Computed values

compound	symmetry	system	functional	remark	defect formation energy [eV]
FePd	R3̄m	neutral V_{Fe} defect, 32-atom cell, Fe-rich growth conditions	DFT (PBEsol)	-	1.50
C15 MgZn₂	-	neutral V_{Zn} defect, 24-atom cell, Mg-rich growth conditions	DFT (PBE)	doubtful	0.27
4H-Ge	-	neutral V_{Ge} defect (site 1 of 2), 32-site supercell, all Δμ = 0 relative to the elemental phases	DFT (PBE)	doubtful	2.14
ScInAlN3	P3m1	neutral Sc-on-Al antisite, under -1.5% of biaxial strain in the (0001) plane, 24-atom cell, from the pure elements	DFT (PBEsol)	-	-1.25
W₃S₄Se₂	P3m1	neutral Seᵢ defect, 36-site supercell, all Δμ = 0 relative to the elemental phases	PBE+D3(BJ)	-	3.16
Ge₅Si₃	P3m1	neutral Ge_{Si} defect (site 1 of 3), 32-atom cell, Ge-rich growth conditions	SevenNet-l3i5 (machine-learned potential)	-	-0.03
CdZn₂S₂Se	I4̄m2	neutral V_{Cd} defect, 30-site supercell, all Δμ = 0 relative to the elemental phases	DFT-LDA	doubtful: it includes the strain energy of another functional's geometry	3.96
YSc₂In₂N₅	R3̄m	neutral Cuᵢ defect, 30-site supercell, all Δμ = 0 relative to the elemental phases	DFT (PBEsol)	-	4.43
HfZrCN	P3m1	neutral H interstitial, 36-atom cell, from the pure elements	DFT (PBEsol)	-	0.43
MgZnW2O8	P2	neutral W vacancy (site 2 of 2), 24-atom cell, from the pure elements	DFT (PBE)	doubtful	17.08
CoNi2B3	Amm2	neutral B vacancy (site 3 of 4), 36-atom cell, from the pure elements	PET-OMAD-S (machine-learned potential)	-	0.17
Ge₂SiN₄	I4̄2d	neutral Si_{Ge} defect, 28-site supercell, all Δμ = 0 relative to the elemental phases	rSCAN	doubtful: it includes the strain energy of another functional's geometry	-2.42